First-principles data

At the r2SCAN level, V3Sb(PO4)6 (P1) shows a stiffness coefficient c45 of -2.3 GPa, a stiffness coefficient c46 of 7.0 GPa and a stiffness coefficient c56 of -8.3 GPa.

At the r2SCAN level, cubic AuV6Ge (Pm-3) shows a stiffness coefficient c11 of 281 GPa, a stiffness coefficient c12 of 80.5 GPa and a stiffness coefficient c44 of 75.5 GPa.

At the r2SCAN+rVV10 level, tetragonal IrSrSi (P4/nmm) shows a stiffness coefficient c11 of 177 GPa, a stiffness coefficient c12 of 55.7 GPa, a stiffness coefficient c13 of 19.3 GPa, a stiffness coefficient c33 of 26.7 GPa, a stiffness coefficient c44 of 26.1 GPa and a stiffness coefficient c66 of 89.5 GPa.

According to r2SCAN, monoclinic PdBiCa2O6 (P21/c) has a stiffness coefficient c46 of 3.3 GPa.

According to r2SCAN, YMg16Al12 (I-43m) has a stiffness coefficient c11 of 102 GPa, a stiffness coefficient c12 of 33.2 GPa and a stiffness coefficient c44 of 19.4 GPa.

At the r2SCAN+rVV10 level, Ag2Te (P-3m1) shows a stiffness coefficient c11 of 96.9 GPa, a stiffness coefficient c12 of 60.6 GPa, a stiffness coefficient c13 of 18.0 GPa, a stiffness coefficient c33 of 37.1 GPa, a stiffness coefficient c44 of 7.9 GPa and a stiffness coefficient c14 of 10.2 GPa.

According to r2SCAN, monoclinic InPdLa2O6 (P21/c) has a stiffness coefficient c46 of 1.4 GPa.

According to r2SCAN, TbTaO4 (P2/c) has a stiffness coefficient c46 of -5.5 GPa.

At the r2SCAN level, orthorhombic V2NbB (Cmcm) shows a stiffness coefficient c11 of 396 GPa, a stiffness coefficient c12 of 126 GPa, a stiffness coefficient c13 of 148 GPa, a stiffness coefficient c22 of 399 GPa, a stiffness coefficient c23 of 144 GPa and a stiffness coefficient c33 of 401 GPa.

According to r2SCAN, BaTi(PO4)2 (C2/m) has a stiffness coefficient c46 of -9.3 GPa.

According to r2SCAN, CsCl-type caesium fluoride (Pm-3m) has a stiffness coefficient c11 of 82.6 GPa, a stiffness coefficient c12 of 5.9 GPa and a stiffness coefficient c44 of 3.5 GPa.

At the r2SCAN+rVV10 level, ThSe2Br2 (C2/m) shows a stiffness coefficient c46 of -0.5 GPa.

At the r2SCAN+rVV10 level, SrI2 (Pnma) shows a stiffness coefficient c44 of 6.8 GPa, a stiffness coefficient c55 of 8.9 GPa and a stiffness coefficient c66 of 12.5 GPa.

According to r2SCAN, monoclinic Ca4HoO10B3 (Cm) has a stiffness coefficient c44 of 28.1 GPa, a stiffness coefficient c55 of 47.4 GPa, a stiffness coefficient c66 of 56.5 GPa, a stiffness coefficient c15 of 6.1 GPa, a stiffness coefficient c25 of 1.1 GPa and a stiffness coefficient c35 of 4.4 GPa.

At the r2SCAN level, orthorhombic W3TiB4 (Pmm2) shows a stiffness coefficient c44 of 250 GPa, a stiffness coefficient c55 of 220 GPa and a stiffness coefficient c66 of 269 GPa.

According to r2SCAN+rVV10, C16H26Co2O4P2 (P-1) has a stiffness coefficient c45 of -1.6 GPa, a stiffness coefficient c46 of -0.2 GPa and a stiffness coefficient c56 of 0.4 GPa.

At the r2SCAN level, monoclinic Sn3GaAg (C2/m) shows a stiffness coefficient c44 of 3.1 GPa, a stiffness coefficient c55 of 9.7 GPa, a stiffness coefficient c66 of 15.9 GPa, a stiffness coefficient c15 of 1.2 GPa, a stiffness coefficient c25 of 4.0 GPa and a stiffness coefficient c35 of 3.0 GPa.

At the r2SCAN level, tetragonal AlPt2MgSr (I-4m2) shows a stiffness coefficient c11 of 122 GPa, a stiffness coefficient c12 of 61.8 GPa, a stiffness coefficient c13 of 78.3 GPa, a stiffness coefficient c33 of 140 GPa, a stiffness coefficient c44 of 34.2 GPa and a stiffness coefficient c66 of 33.2 GPa.

At the r2SCAN level, monoclinic HfAg2BaF8 (P2/m) shows a stiffness coefficient c46 of -3.6 GPa.

At the r2SCAN level, triclinic V2PdS4 (P-1) shows a stiffness coefficient c44 of 55.8 GPa, a stiffness coefficient c55 of 29.4 GPa, a stiffness coefficient c66 of 49.2 GPa, a stiffness coefficient c14 of 15.5 GPa, a stiffness coefficient c15 of 13.3 GPa and a stiffness coefficient c16 of -6.4 GPa.

According to r2SCAN, Ag6AuSn (P-6m2) has a stiffness coefficient c11 of 143 GPa, a stiffness coefficient c12 of 88.1 GPa, a stiffness coefficient c13 of 73.2 GPa, a stiffness coefficient c33 of 156 GPa and a stiffness coefficient c44 of 24.1 GPa.

At the r2SCAN+U level, BaNd2CoO5 (Immm) shows a stiffness coefficient c11 of 251 GPa, a stiffness coefficient c12 of 60.1 GPa, a stiffness coefficient c13 of 98.3 GPa, a stiffness coefficient c22 of 239 GPa, a stiffness coefficient c23 of 67.9 GPa and a stiffness coefficient c33 of 228 GPa.

At the r2SCAN level, orthorhombic Zn4AgPdLa2 (Amm2) shows a stiffness coefficient c11 of 93.2 GPa, a stiffness coefficient c12 of 71.3 GPa, a stiffness coefficient c13 of 49.4 GPa, a stiffness coefficient c22 of 123 GPa, a stiffness coefficient c23 of 52.1 GPa and a stiffness coefficient c33 of 136 GPa.

At the r2SCAN level, monoclinic Fe2Sc2GeSiC (Cm) shows a stiffness coefficient c11 of 238 GPa, a stiffness coefficient c12 of 97.8 GPa, a stiffness coefficient c13 of 48.2 GPa, a stiffness coefficient c22 of 185 GPa, a stiffness coefficient c23 of 106 GPa and a stiffness coefficient c33 of 206 GPa.

According to r2SCAN+rVV10, orthorhombic ordered AgTe0.5S0.5 (Cmc21) has a stiffness coefficient c11 of 88.2 GPa, a stiffness coefficient c12 of 50.0 GPa, a stiffness coefficient c13 of 35.3 GPa, a stiffness coefficient c22 of 79.6 GPa, a stiffness coefficient c23 of 44.0 GPa and a stiffness coefficient c33 of 50.6 GPa.

At the r2SCAN level, rhombohedral Mo6ErSe8 (R-3) shows a stiffness coefficient c11 of 111 GPa, a stiffness coefficient c12 of 49.2 GPa, a stiffness coefficient c13 of 59.2 GPa, a stiffness coefficient c33 of 212 GPa, a stiffness coefficient c44 of 47.4 GPa and a stiffness coefficient c14 of 14.0 GPa.

At the r2SCAN+rVV10 level, triclinic PdPS4 (P-1) shows a stiffness coefficient c45 of -6.9 GPa, a stiffness coefficient c46 of 9.1 GPa and a stiffness coefficient c56 of -4.5 GPa.

At the r2SCAN level, monoclinic PdCaSr3 (Cm) shows a stiffness coefficient c46 of -2.4 GPa.

At the r2SCAN level, CoNi2PdN (P4/mmm) shows a stiffness coefficient c11 of 352 GPa, a stiffness coefficient c12 of 151 GPa, a stiffness coefficient c13 of 147 GPa, a stiffness coefficient c33 of 372 GPa, a stiffness coefficient c44 of 68.9 GPa and a stiffness coefficient c66 of 63.0 GPa.

According to r2SCAN, Zr4Co3Ni (Pmm2) has a stiffness coefficient c11 of 170 GPa, a stiffness coefficient c12 of 89.7 GPa, a stiffness coefficient c13 of 108 GPa, a stiffness coefficient c22 of 184 GPa, a stiffness coefficient c23 of 128 GPa and a stiffness coefficient c33 of 200 GPa.

According to r2SCAN, MgHfRhGa (F-43m) has a stiffness coefficient c11 of 156 GPa, a stiffness coefficient c12 of 117 GPa and a stiffness coefficient c44 of 66.9 GPa.

At the r2SCAN level, orthorhombic ThV2O9Se (Pbcm) shows a stiffness coefficient c11 of 185 GPa, a stiffness coefficient c12 of 76.3 GPa, a stiffness coefficient c13 of 79.4 GPa, a stiffness coefficient c22 of 158 GPa, a stiffness coefficient c23 of 55.3 GPa and a stiffness coefficient c33 of 217 GPa.